Calculated properties

Formula & Space group & System & Functional & Computed energy gap [eV] \\
\hline
hexagonal Co$_2$Al$_3$ & P6$_3$/mmc & under 6 GPa & LDA & 0.00 \\
monoclinic MgCd$_3$Hg$_2$Te$_6$ & C2 & - & GLLB-SC & 1.08 \\
orthorhombic C$_4$H$_{12}$Sn & Pnma & - & HSE06+D3(BJ) & 6.18 \\
monoclinic MnV$_2$O$_2$F$_8$ & C2/m & under 1 GPa & HSE06 & 2.22 \\
tetragonal Sr$_4$SSe$_3$ & P4/mmm & - & r2SCAN & 2.67 \\
monoclinic TiS$_2$Br$_2$ & C2/m & fixed ZrS$_2$Br$_2$ cell & CAM-B3LYP & 4.98 \\
rhombohedral Hf$_4$Co$_2$Cu & R$\bar{3}$m & +2.4% strain along the [0001] axis, no transverse cell relaxation & optB88-vdW & 0.00 \\
orthorhombic YAuOS & Cmme & - & B3LYP & 1.68 \\